Simulation summary

corundum-type gallium oxide by PBE (remark: doubtful: it includes the strain energy of another functional's geometry) -> energy relative to the C2/m structure -23.44 meV/atom
Mg₃ZnO₄ (P4/mmm, tetragonal) by PBE -> energy relative to the C2/m structure 2.51 meV/atom
InSn (P63/mmc) by PBE (remark: doubtful: it includes the strain energy of another functional's geometry) -> energy relative to the C2/m structure 84.05 meV/atom
CuIn₃ (Pm3̄m, cubic) by optB88-vdW (remark: doubtful: it includes the strain energy of another functional's geometry) -> energy relative to the C2/m structure 95.75 meV/atom
NbTi₃O₈ (P6₃mc, hexagonal) by PBE (remark: doubtful: it includes the strain energy of another functional's geometry) -> energy relative to the C2/m structure 62.65 meV/atom
As₂SeTe₂ (R3̄m, rhombohedral) by PBE+D3 (remark: doubtful: it includes the strain energy of another functional's geometry) -> energy relative to the C2/m structure -74.47 meV/atom
HZO (Cmmm, orthorhombic) by PBEsol -> energy relative to the C2/m structure 20.32 meV/atom
InGa (Pm3̄m, cubic) by WC (remark: doubtful: it includes the strain energy of another functional's geometry) -> energy relative to the C2/m structure -8.01 meV/atom
titanium dioxide (Pnma, orthorhombic) by PBE -> energy relative to the C2/m structure 12.95 meV/atom
MgZnO₂ (P3m1, trigonal) by SevenNet-l3i5 (machine-learned potential) -> energy relative to the C2/m structure -35.04 meV/atom
AlCu (R3̄m, rhombohedral) by MACE-MPA-0 (machine-learned potential) -> energy relative to the C2/m structure 87.62 meV/atom
TaAl (Pm3̄m, cubic) by PET-OMAD-S (machine-learned potential) -> energy relative to the C2/m structure 214.8 meV/atom